First-principles data

We ran HSE06 on monoclinic Cu2K6IBr3 (space group C2) (lattice parameters set to K6Au2IBr3 values) and found that its computed smallest direct gap is 2.660 eV.

When tetragonal indium gallium aluminum nitride (InGaAl2N4) (space group I-4) (+3% (001) biaxial strain, out-of-plane dimension fixed) is calculated with HSE06, the computed smallest direct gap is 2.881 eV.